{"formula": "Ni2Co6Fe", "case": "slab model of the (001) surface, thickness: approx. 10 Å, indexing: ordered cell, substitution: Pt for outermost Co", "xc": "DFT (r2SCAN)", "density of states N(E) averaged over approximately E_F ± 0.2 eV [states/eV per atom]": 0.894, "spin polarization around the Fermi energy [%]": -61.20, "maximum site-projected spin moment [Bohr magnetons]": 2.995}
{"formula": "CuNiPd(110) surface", "sg": "I4mm, #107", "case": "d_slab = 5.6 Å", "xc": "DFT (r2SCAN)", "density of states N(E) averaged over approximately E_F ± 0.2 eV [states/eV per atom]": 0.834, "spin polarization around the Fermi energy [%]": -64.72, "maximum site-projected spin moment [Bohr magnetons]": 1.082}
{"formula": "V5Nb(10-10) surface", "sg": "P-3m1, #164", "case": "d_slab = 3.7 Å", "xc": "SOGGA", "density of states N(E) averaged over approximately E_F ± 0.2 eV [states/eV per atom]": 1.736}
{"formula": "RhTa4", "case": "slab model of the (110) surface, film thickness ~10 Å, {310}-oriented with respect to the parent cubic axes, V in place of the outermost Ta", "xc": "DFT (r2SCAN)", "density of states N(E) averaged over approximately E_F ± 0.2 eV [states/eV per atom]": 0.949, "spin polarization around the Fermi energy [%]": 9.48, "maximum site-projected spin moment [Bohr magnetons]": 2.228}
{"formula": "IrRu3", "sg": "Imm2, #44", "xc": "DFT (r2SCAN)", "density of states N(E) averaged over approximately E_F ± 0.2 eV [states/eV per atom]": 0.785, "average Fermi velocity [10⁵ m/s]": 6.020}
{"formula": "Zn6Ti(0001) surface", "sg": "R-3m, #166", "case": "d_slab = 20.7 Å", "xc": "DFT (r2SCAN)", "density of states N(E) averaged over approximately E_F ± 0.2 eV [states/eV per atom]": 0.448}
{"formula": "Pu3Ga", "sg": "Pm-3m", "case": "(111) surface, 7.7 Å film", "xc": "DFT (r2SCAN)", "remark": "not the ground state", "density of states N(E) averaged over approximately E_F ± 0.2 eV [states/eV per atom]": 1.411, "spin polarization around the Fermi energy [%]": 67.98, "maximum site-projected spin moment [Bohr magnetons]": 5.688}
{"formula": "Cu2AuMg", "sg": "I4/mmm, #139", "xc": "OFR2", "density of states N(E) averaged over approximately E_F ± 0.2 eV [states/eV per atom]": 0.296, "average Fermi velocity [10⁵ m/s]": 10.88}
{"formula": "ZnSc2Mg(110) surface", "sg": "P4mm, #99", "case": "d_slab = 11.1 Å", "xc": "hybrid DFT (HSE06)", "density of states N(E) averaged over approximately E_F ± 0.2 eV [states/eV per atom]": 0.701}
{"formula": "AuMoZr2", "sg": "P4/mmm, #123", "xc": "LDA (VWN)", "density of states N(E) averaged over approximately E_F ± 0.2 eV [states/eV per atom]": 0.813, "average Fermi velocity [10⁵ m/s]": 3.904}
{"formula": "Cu3Ni(110) surface", "sg": "P4/mmm, #123", "case": "d_slab = 7.1 Å", "xc": "mBEEF", "density of states N(E) averaged over approximately E_F ± 0.2 eV [states/eV per atom]": 0.527}
{"formula": "Ag2ScY3", "sg": "P4/mmm, #123", "xc": "DFT (LDA)", "density of states N(E) averaged over approximately E_F ± 0.2 eV [states/eV per atom]": 1.071}